DFT results

C-type yttrium sesquioxide, Ca–Ca defect pair (Ca$_\text{Y}$–Ca$_\text{Y}$), charge -1, spin 1/2, on the Y site with 6 O at a mean 2.28 Å and the Y site with 6 O at a mean 2.28 Å, about C1 symmetry, nucleus: Y with 6 O at 2.23 to 2.32 Å, 2.32 Å from the atom with the most spin | PBEsol on HSE06 geometries (remark: this charge is never the stable one; the isotropic part lacks core polarization) | isotropic ⁸⁹Y hyperfine coupling a 5.72 MHz | axial ⁸⁹Y hyperfine coupling b (A∥ = a + 2b) -0.24 MHz